First-principles data

- chlorine incorporated in place of oxygen in an amorphous oxide of In, Ga and Zn in the atomic ratio 10:1:1, site-averaged value: DD-PBE0 (remark: a learned potential made the glass; not checked against measurements; the sites that gave a value needn't be typical) reaction energy of filling the O vacancy (negative if favourable) (from ½Cl2, charge 0 when empty and +1 when filled, Fermi level at the conduction band minimum) -1.49 eV, reaction energy of filling the O vacancy (negative if favourable) (from ½Cl2, charge +2 when empty and +1 when filled, Fermi level at the conduction band minimum) -1.72 eV
- ferroelectric Pca2_1 Hf₀.₅Zr₀.₅O₂(001) film sandwiched between Zr-terminated ZrN(111) electrodes under short-circuit conditions, single-domain ordered-alloy slab with 8 cation planes, rock-salt-structured ZrN strained to match it, abrupt contacts, P = 0 for cubic fluorite: HSE06 band edges on the r2SCAN+rVV10 line-up (remark: this method missed its lab check; the electrode is strained by up to 6.7%; a band edge is near the Fermi level in r2SCAN+rVV10, so carriers may spill into the film) electron barrier (interface that the polarization points away from) 1.29 eV, electron barrier (interface that the polarization points toward) 0.60 eV, hole barrier (interface that the polarization points away from) 4.45 eV, hole barrier (interface that the polarization points toward) 5.14 eV
- Cu(iPr-amd) adsorbed on Al-terminated θ-CuAl2(001) precovered with 15.9 Al per nm², 1.83 nm² cell, iPr-amd: N,N'-diisopropylacetamidinate: RPBE//rev-vdW-DF2 (remark: the same calculation in rev-vdW-DF2 missed its lab check on clean surfaces) adsorption energy (negative if bound) -3.15 eV, change in adsorption energy from the clean surface (positive if weaker) -0.27 eV
- wurtzite aluminium nitride, Cl(N) defect, charge -1, spin 1/2, about Cs symmetry, nucleus: Cl with 4 Al at 2.10 to 2.36 Å, part of the defect, 2.31 Å from the atom with the most spin: DD-PBE0 on HSE06 geometries (remark: the isotropic part lacks core polarization) isotropic ³⁵Cl hyperfine coupling a -0.91 MHz, axial ³⁵Cl hyperfine coupling b (A∥ = a + 2b) 6.57 MHz
- SiH₃* on Rh(211), periodic surface cell of 1.07 square nanometres: r2SCAN+rVV10//rev-vdW-DF2 (remark: at best metastable in rev-vdW-DF2; the slab's lower magnetic state isn't used) mean formation energy per adsorbate (0.9 per nm², against SiH4(g) and H2(g)) -2.86 eV
- the reaction CCHCHCC* → CHCC* + CHC* on Al/Co-terminated CoAl(110): harmonic transition-state theory on r2SCAN+rVV10//rev-vdW-DF2 (remark: the same calculation in rev-vdW-DF2 missed its lab check on barriers; the slab's lower magnetic state isn't used) log10 of the forward rate constant in s⁻¹ (200 °C) -3.0, log10 of the forward rate constant in s⁻¹ (300 °C) -0.2, log10 of the forward rate constant in s⁻¹ (400 °C) 1.7, log10 of the backward rate constant in s⁻¹ (300 °C, per site at unit coverages) 7.1
- Mo substituting for Si at the coincidence interface of tetragonal MoSi2(110) with bcc Ta(110), one antisite atom per 1.06 nm², matched at 3:7 surface cells, rotated by 24.7°, Ta strained by 1.4% and -3.1%: RPBE (remark: not checked against measurements; an idealized interface, with no sites tried inside the Ta) segregation energy from a substitutional site in bulk MoSi2 (negative if bound) (most stable site) -1.97 eV
- I loss from SiIN(CH₃)₂* to give SiN(CH₃)₂* and I* on the Si-terminated (210) facet of TiSi (axis convention b < c < a): rev-vdW-DF2 (remark: this method missed its lab check) activation barrier from the adsorbed reactant 0.03 eV
- cobalt metal (P6₃/mmc, #194), brittle cleavage along a (0001) sheet of Sb solutes occupying Co lattice sites, 4.78 Sb atoms/nm² (1 per 4 primitive surface cells), charge-neutral supercell, cleaved between atomic layers 1.98 Å apart: r2SCAN on rescaled PBEsol geometries (remark: not checked against measurements) change in the rigid work of separation per Sb atom (from the pure crystal's) -1.71 eV, peak traction (in rigid separation, estimated at PBEsol's peak opening) 25.2 GPa, relative change in the peak traction (from the pure crystal's, estimated at PBEsol's peak opening) -27.5 %
- brookite TiO2 with 4 Al for Ti and 2 O vacancies in 16 formula units, most stable arrangement identified, cell fully relaxed at 0 GPa: LDA (remark: the same calculation in r2SCAN+rVV10 missed its lab check; these methods wrongly put other TiO2 phases below rutile; the brookite cell's phonons weren't tested) energy relative to the rutile phase 5.4 meV per formula unit
- parallel bilayer of CdI2-type CaCl2 on InSe in AbbA AbC stacking, site order bottom to top, uppercase = anion, coherently strained layers: HSE06-D3(BJ) on r2SCAN+rVV10 geometries (remark: not checked against measurements; sensitive to the layer spacing, which this method didn't relax) energy relative to AbbA BcA stacking 99.82 meV per unit cell
- titanium(III) nitride (Fm3̄m, #225), Ag diffusing by the vacancy mechanism, N sublattice, paired with V_N, rich limits at the elemental references or the onset of spontaneous vacancy formation, other compounds not considered: r2SCAN (remark: this method missed its lab check; diffusion in real samples may be far faster) activation energy of diffusion with equilibrium vacancies (Ti-rich) 3.54 eV, activation energy of diffusion with equilibrium vacancies (N-rich) 5.76 eV
- amorphous InGaZnO_x (In/Ga/Zn molar ratio 1/2/1), In atom (bonded to 5 O; 2.87 Å from the defect) at an O vacancy holding one H (charge +1; as H on metal; the missing O was bonded to 1 In and 2 Ga; nearest metals Ga at 1.9 Å, In at 2.0 Å, Ga at 2.9 Å, In at 3.1 Å and Zn at 3.3 Å): LAK on r2SCAN geometries (remark: such values missed their lab check, which had only other elements; a learned potential made the glass; includes a lasting rearrangement of the glass) quadrupole coupling C_Q of ¹¹⁵In 209 MHz
- gas-phase dissociative electron attachment e⁻ + TiCl3(OPh) → TiCl3⁻ + OPh: PBE0-D3(BJ)//ωB97X-D3(BJ) (remark: not checked against measurements) thermochemical threshold energy at 0 K 1.13 eV
- O at the Σ9 (221)[1-10] symmetric tilt grain boundary in fcc Ir, substituting on the most open Ir site, one solute atom per 0.89 nm²: r2SCAN (remark: this method missed its lab check; the solute relaxes over 1 Å off that site) segregation energy from a substitutional site in bulk Ir (negative if bound) -0.85 eV
- Ga₂O₃ in the amorphous phase, Ga atom (neighbours O at 1.87, 1.88, 2.09 and 2.10 Å; H at 1.62 Å; nearest metal Ga at 3.03 Å; 1.62 Å from the defect) at an O vacancy holding two H (charge 0; as two H on metals; the missing O was bonded to 3 Ga; nearest metals Ga at 1.8 Å, Ga at 1.8 Å, Ga at 2.5 Å, Ga at 3.1 Å and Ga at 3.5 Å): r2SCAN ΔSCF (remark: not checked against measurements; a learned potential made the glass) core-level Ga 2p binding-energy shift (relative to its element's mean in the defect-free film) 0.60 eV
- (101) surface of α-cristobalite SiO₂ with a single-silanol density of 4.9 nm⁻², Cl atom (in Cl3H2HfO3Si; bonded to Si; one of 3 alike) of the adsorbed product of the step Hf-O-H* + SiCl4 → Hf-O-SiCl3* + HCl (earlier: HfCl4 binds at O-H and loses Cl as HCl, then H2O replaces the grafted group's Cl with OH, releasing HCl (three times)), coverage 0.61 × 10¹⁴ cm⁻²: r2SCAN ΔSCF on r2SCAN+rVV10 geometries (remark: its lab check passed, but had no case like this; the product may have lower forms) core-level Cl 2p3/2 binding energy (from the vacuum level of the adsorbate-free surface, calibrated to one measured line) 205.68 eV
- rock-salt magnesium monoxide, Pb(Mg) defect, lowest-energy configuration for each charge state: DD-r2SCAN (remark: not checked against measurements) isotropic principal value of the elastic dipole (positive if it expands the crystal) (charge 0) 22.7 eV
- the gas-phase ion-pair formation e⁻ + RuF2Cl2 → RuF2Cl⁺ + Cl⁻ + e⁻: PBE0-D3(BJ)//ωB97X-D3(BJ) (remark: not checked against measurements; a ground state's spin is unsure) thermochemical threshold energy at 0 K 8.86 eV
- clean (0001) surface of ruthenium, inhibitor layer of dichlorodimethylsilane (bound by SiMe2Cl2 → SiC2H5Cl2* + ½ H2), 1.57 nm² periodic slab model: optB88-vdW//r2SCAN+rVV10 (remark: r2SCAN+rVV10 missed its lab check on layers' densities and losses; a denser layer of further products may form; a molecule has in effect broken) saturation coverage (until sites run out or further molecules gain over 0.6 eV less than the first) 2.5 molecules per nm²
- polar dissociation of an isolated InF(NH₂)₂ molecule to InF(NH₂)⁺ and NH₂⁻ by electron impact: CCSD(T)//ωB97X-D3(BJ) (remark: not checked against measurements) thermochemical threshold energy at 0 K 10.07 eV
- amorphous InGaZnO_x (In/Ga/Zn molar ratio 5/1/6), O atom (bonded to 3 In and 1 Zn; 3.24 Å from the defect) at an O vacancy holding one H (charge -1; as H on metal; the missing O was bonded to 1 In, 1 Ga and 1 Zn; nearest metals In at 1.7 Å, In at 2.0 Å, In at 2.3 Å, Zn at 2.3 Å and Zn at 3.7 Å): r2SCAN (remark: such values missed their lab check; a learned potential made the glass; the structure isn't a minimum in HSE06; metals trap two of the electrons, and in HSE06 such forms are almost never as stable as charge +1) quadrupole coupling C_Q of ¹⁷O -2.40 MHz, field-gradient asymmetry η 0.48
- hydrogenated amorphous silicon carbon nitride (SiCN:H) with 39 at.% H (model composition Si₃₆N₂₂C₂₈H₅₄), reaction Si-C + H2O → Si-OH + H-C of one molecule with one Si-C bond, one bond picked for low TS energy, initial length 1.92 Å, attacked Si coordination: 2 N + 2 C, leaving C coordination: 1 H + 3 Si (93°, 102°, 146° to the bond), values for the product: r2SCAN+rVV10 (remark: the glass is a bond-switching model) Bader charge of the attacked Si 3.00 e, Bader charge of the leaving C -1.56 e, Bader charge of the molecule's O -1.44 e, Bader charge of the transferred H 0.12 e
- amorphous Al₂O₃ with 7.2 OH groups/nm², surface O atom (bonded to H and 2 Al, and to Hf of the adsorbate; donating an H bond to O; 1.4 Å below the adsorbate-free surface's top heavy atom) beside intact adsorbed HfCl4, coverage 0.90 × 10¹⁴ cm⁻²: PBEsol ΔSCF on r2SCAN+rVV10 geometries (remark: its lab check passed, but had no case like this; one small patch, and a learned potential made the glass; the surface is metastable, as it has a lower form; a bond of the surface opens) core-level O 1s binding energy (from the vacuum level of the adsorbate-free surface, calibrated to one measured line) 537.35 eV, core-level O 1s binding-energy shift (relative to the substrate's own line) 1.30 eV
- gas-phase dissociative ionization e⁻ + Hthd → (CH3)2CC(OH)CHC(O)C(CH3)3 + CH3⁺ + 2 e⁻, parent molecule: 2,2,6,6-tetramethyl-3,5-heptanedione (enol): PBE0-D3(BJ)//ωB97X-D3(BJ) thermochemical threshold energy at 0 K 12.96 eV
- Sc₃MgRu₂ (P4/mmm, #123), monocrystalline with (111) top facet, current flow in the plane of that facet and normal to [11̄0], zero surface specularity: r2SCAN + a Boltzmann size-effect model (remark: not checked against measurements; its bulk resistivity comes from a calculation that missed its lab check) square-wire resistivity at 295 K (5 nm wide) 24.3 μΩ cm, square-wire resistivity at 295 K (10 nm wide) 17.3 μΩ cm, square-wire resistivity at 295 K (20 nm wide) 13.8 μΩ cm
- antipolar orthorhombic (Pbca) ZrO2 with Ge on 6.25% of the cation sites, clamped to the polar phase's (111) plane at +1% biaxial strain, in its own lowest orientation, one quasi-random Zr30Ge2O64 cell: PBEsol (remark: not checked against measurements) shortest edge of the pseudocubic cell 5.043 Å, middle edge of the pseudocubic cell 5.091 Å, longest edge of the pseudocubic cell 5.255 Å
- amorphous Ta2O5 with 4.7 OH per nm², reaction O-H* + HfCl4 → O-HfCl3* + HCl at a full inhibitor layer of butanethiol (bound by BuSH + OH* → C4H9S* + H2O; 3.1 per nm²), less one molecule per cell,, 1.27 nm² cell: optB88-vdW//r2SCAN+rVV10 (remark: not checked against measurements; one patch of a glass that a learned potential made; the separated products may be too high; the slab has a lower form) reaction energy (from the separated reactants to the separated products) -0.79 eV
- periodic (001) heterostructure of rutile-structured TiO₂ and SnO₂, 1 and 1 cation planes in turn, stress-free, space group Cmm2: r2SCAN+rVV10 (remark: not checked against measurements) mean bond length of Sn 2.051 Å, shortest bond of Sn 2.040 Å, effective coordination number of Sn 6, largest displacement of Sn from its ideal site 0.00 Å, mean bond length of Ti 1.957 Å, shortest bond of Ti 1.893 Å
- gas-phase reaction cymene → cyclo[C(CH3)CHCHC(CHCH3)CHCH] + CH3, cymene: p-cymene: r2SCAN-D4//PBE0-D3(BJ) reaction enthalpy at 298 K 276.8 kJ/mol
- the gas-phase dissociative electron attachment e⁻ + FeOBr2 → FeBr2⁻ + O: B2GP-PLYP-D3(BJ)//ωB97X-D3(BJ) (remark: not checked against measurements; spin-contaminated) thermochemical threshold energy at 0 K -0.71 eV
- AsO⁻ + Br dissociation channel of electron attachment to an isolated AsOBr molecule: ωB97M-V//ωB97X-D3(BJ) (remark: not checked against measurements) thermochemical threshold energy at 0 K 1.48 eV